Computed values

Q: What does r²SCAN give for Ba5B2O2N4 in I4/mmm?
A: The ΔH_f is -1.52 eV/atom.

Task: estimate the r2SCAN+rVV10 result for CsRbSc2O4 in Pmma.
Answer: ΔH_f -2.95 eV/atom

Q: What does r2SCAN+rVV10 give for PbLaBiO6 in P312?
A: The ΔH_f is -1.80 eV/atom.

Task: estimate the r²SCAN result for Rh6AgGe3Sb in P-6m2, No. 187.
Answer: ΔH_f -0.42 eV/atom

Task: estimate the rev-vdW-DF2 result for Tl2SrXeS2 in P3m1, No. 156.
Answer: ΔH_f -0.96 eV/atom

Task: estimate the r²SCAN result for Cs2Sn2O3 in I213, No. 199.
Answer: ΔH_f -1.57 eV/atom

Q: What does vdW-DF3-opt2 give for La3Te2Br2 in R-3m, No. 166?
A: The ΔH_f is -1.68 eV/atom.

Q: What does rev-vdW-DF2 give for PdAu2TiO6 in C2/m, No. 12?
A: The ΔH_f is -1.08 eV/atom.